Computed values

KNaBa₂Br₆ [R3] was studied in PET-OMAD-S (machine-learned potential), where its shear modulus (Hill average) equals 4.09 GPa, its Young's modulus (Hill average) equals 11.18 GPa, its elastic constant C11 equals 23.58 GPa, its elastic constant C12 equals 15.17 GPa, its elastic constant C13 equals 11.54 GPa and its elastic constant C33 equals 12.69 GPa. WCo₂Zn [P4/mmm] was studied in SevenNet-l3i5 (machine-learned potential) (remark: doubtful: it relaxed to a cell whose proportions differ from the given one's by over 8%), where its shear modulus (Hill average) equals 80.25 GPa, its Young's modulus (Hill average) equals 219.9 GPa, its elastic constant C11 equals 453.4 GPa, its elastic constant C12 equals 192.9 GPa, its elastic constant C13 equals 223.5 GPa and its elastic constant C33 equals 356.3 GPa. C46H44N6Se2 [P-1] was studied in r²SCAN+D3(BJ), where its shear modulus (Hill average) equals 3.65 GPa, its Young's modulus (Hill average) equals 9.92 GPa and its Poisson's ratio (Hill average) equals 0.359. Within MACE-MPA-0 (machine-learned potential), Zn₃PrBi₂ [P-3m1] is found to have a shear modulus (Hill average) of 18.92 GPa, a Young's modulus (Hill average) of 50.38 GPa, an elastic constant C11 of 72.76 GPa, an elastic constant C12 of 47.45 GPa, an elastic constant C13 of 36.49 GPa and an elastic constant C33 of 64.99 GPa. Within HSE06, MnAl₂HfO₆ [R3] (remark: not the ground state) is found to have a shear modulus (Hill average) of 99.46 GPa, a Young's modulus (Hill average) of 253.9 GPa, an elastic constant C11 of 388.2 GPa, an elastic constant C12 of 176.9 GPa, an elastic constant C13 of 92.84 GPa and an elastic constant C33 of 263.1 GPa. Within PET-OMat-S (machine-learned potential), Zr₂AuAl₃ [R-3m] is found to have a shear modulus (Hill average) of 80.44 GPa, a Young's modulus (Hill average) of 197.0 GPa, an elastic constant C11 of 223.6 GPa, an elastic constant C12 of 52.24 GPa, an elastic constant C13 of 72.50 GPa and an elastic constant C33 of 233.5 GPa. Within MACE-MPA-0 (machine-learned potential), La4Si2O [I4/mmm] is found to have a shear modulus (Hill average) of 23.15 GPa, a Young's modulus (Hill average) of 61.44 GPa, an elastic constant C11 of 111.0 GPa, an elastic constant C12 of 34.85 GPa, an elastic constant C13 of 32.75 GPa and an elastic constant C33 of 109.2 GPa. Within PET-OMat-S (machine-learned potential), Ag₂HgSnSe₂Te₂ [C2] is found to have a shear modulus (Hill average) of 12.44 GPa, a Young's modulus (Hill average) of 33.52 GPa, a Poisson's ratio (Hill average) of 0.347, a longitudinal speed of sound in a polycrystal of 2.936 km/s, a transverse speed of sound in a polycrystal of 1.420 km/s and an elastic Debye temperature of 149.8 K. Hf3RuCo2 [P-3m1] was studied in PET-OMat-S (machine-learned potential), where its shear modulus (Hill average) equals 69.47 GPa, its Young's modulus (Hill average) equals 182.3 GPa, its elastic constant C11 equals 252.7 GPa, its elastic constant C12 equals 114.5 GPa, its elastic constant C13 equals 116.8 GPa and its elastic constant C33 equals 250.9 GPa. Sn₃Ge₂SiN₈ [R3m] was studied in PET-OMat-S (machine-learned potential), where its shear modulus (Hill average) equals 133.4 GPa, its Young's modulus (Hill average) equals 324.1 GPa, its elastic constant C11 equals 380.2 GPa, its elastic constant C12 equals 106.9 GPa, its elastic constant C13 equals 72.16 GPa and its elastic constant C33 equals 439.2 GPa. Al₄NbC₅ [I4/m] was studied in SevenNet-l3i5 (machine-learned potential), where its shear modulus (Hill average) equals 77.42 GPa, its Young's modulus (Hill average) equals 206.8 GPa, its elastic constant C11 equals 298.3 GPa, its elastic constant C12 equals 150.4 GPa, its elastic constant C13 equals 165.6 GPa and its elastic constant C33 equals 329.1 GPa. Al₆W₅Ru [Immm] was studied in PET-OMat-S (machine-learned potential), where its shear modulus (Hill average) equals 62.58 GPa, its Young's modulus (Hill average) equals 168.3 GPa, its Poisson's ratio (Hill average) equals 0.345, its longitudinal speed of sound in a polycrystal equals 4.980 km/s, its transverse speed of sound in a polycrystal equals 2.425 km/s and its elastic Debye temperature equals 326.2 K. In₄BN₂As₃ [R3m] was studied in PET-OMAD-S (machine-learned potential), where its shear modulus (Hill average) equals 24.11 GPa, its Young's modulus (Hill average) equals 65.53 GPa, its elastic constant C11 equals 101.3 GPa, its elastic constant C12 equals 59.58 GPa, its elastic constant C13 equals 55.44 GPa and its elastic constant C33 equals 169.8 GPa. Ru8Cu [I4/mmm] was studied in PET-OMat-S (machine-learned potential), where its shear modulus (Hill average) equals 147.9 GPa, its Young's modulus (Hill average) equals 373.7 GPa, its elastic constant C11 equals 466.4 GPa, its elastic constant C12 equals 126.2 GPa, its elastic constant C13 equals 195.8 GPa and its elastic constant C33 equals 403.2 GPa. InAlN2 [Pmc21] was studied in PET-OMAD-S (machine-learned potential), where its shear modulus (Hill average) equals 76.30 GPa, its Young's modulus (Hill average) equals 197.6 GPa, its Poisson's ratio (Hill average) equals 0.295, its Vickers hardness (empirical estimate) equals 11.52 GPa, its longitudinal speed of sound in a polycrystal equals 6.896 km/s and its transverse speed of sound in a polycrystal equals 3.719 km/s. PtCoAl [P63/mmc] was studied in EAM (force field), where its shear modulus (Hill average) equals 22.02 GPa, its Young's modulus (Hill average) equals 62.93 GPa, its energy relative to the C2/m structure equals 125.2 meV/atom, its Poisson's ratio (Hill average) equals 0.429, its longitudinal speed of sound in a polycrystal equals 3.914 km/s and its transverse speed of sound in a polycrystal equals 1.379 km/s.